First-principles data

[r²SCAN+rVV10] CaLa₂In₃Te₆ (C2/m): mean Bader charge (Ca) = 1.45 e, mean Bader charge (La) = 1.68 e, mean Bader charge (In) = 0.60 e, mean Bader charge (Te) = -1.10 e
[DFT-r2SCAN] Y₃Mg₃CuZnAl (P-6): mean Bader charge (Y) = 1.47 e, mean Bader charge (Mg) = 1.25 e, mean Bader charge (Cu) = -3.07 e, mean Bader charge (Zn) = -2.46 e, mean Bader charge (Al) = -2.64 e
[DFT-r2SCAN] CuInTiSe₃ (Cmcm): mean Bader charge (Cu) = 0.35 e, mean Bader charge (In) = 0.73 e, mean Bader charge (Ti) = 1.69 e, mean Bader charge (Se) = -0.93 e
[r²SCAN+rVV10] C₃₀H₃₆Cl₄Mn₂N₆ (P-1): mean Bader charge (N) = -1.29 e, mean Bader charge (H) = 0.05 e, mean Bader charge (Mn) = 1.41 e, mean Bader charge (C) = 0.20 e, mean Bader charge (Cl) = -0.76 e